First-principles data

When La$_{2}$CoAuC in P4/mmm, #123 is calculated with DFT-r2SCAN, the hyperbolic bandwidth is 0.00 eV and the average interband ε₂ between 800 and 2500 nm is 29.

We ran DFT-r2SCAN on CrNi5As in P4/mmm and found that its hyperbolic bandwidth is 0.00 eV and its average interband ε₂ between 800 and 2500 nm is 46.

We ran DFT-r2SCAN on Sc$_{5}$ZrPd$_{4}$ in P4/mmm, #123 and found that its hyperbolic bandwidth is 0.00 eV and its average interband ε₂ between 800 and 2500 nm is 32.

When Y8PSe3S4 in R-3m is calculated with DFT-r2SCAN, the hyperbolic bandwidth is 0.00 eV and the average interband ε₂ between 800 and 2500 nm is 26.